Calculated properties

| crystal | symmetry | functional | remark | result |
|---|---|---|---|---|
| tetragonal YSi (yttrium monosilicide) | I41/amd | r2SCAN+rVV10 | the magnetic order is undecided | magnetic moment 0.1 Bohr magnetons per atom |
| monoclinic Zn3Ga2Sn2SiN8(010) surface | Pc | DFT (r2SCAN) | - | E_vac − E_VBM 5.5 eV |
| hexagonal Ba2Th3Sn3C | P63/mcm | DFT (r2SCAN) | - | magnetic moment 0.0 Bohr magnetons per atom |
| cubic Sr2TiGeO6 | Fm-3m | hybrid DFT (HSE06) | - | magnetic moment 0.0 Bohr magnetons per atom |
| Fe8Co16Sn7B | Fm-3m | DFT (PBEsol) | - | bulk modulus B 189 GPa |
| hexagonal BiAl2O3F3 | P63cm | r2SCAN+D4 | - | enthalpy of formation -3.1 eV/atom |
| orthorhombic CuSbSe | Imm2 | DFT (r2SCAN) | - | magnetic moment 0.0 Bohr magnetons per atom |
| monoclinic Al3RuO6 | P2 | DFT (r2SCAN) | - | crystallographic density Dx 5.12 g/cm^3; cohesion energy 6.09 eV/atom |